{"formula": "Sc3P2Se", "sg": "P63/mmc", "xc": "r2SCAN", "B_0 [GPa]": 98}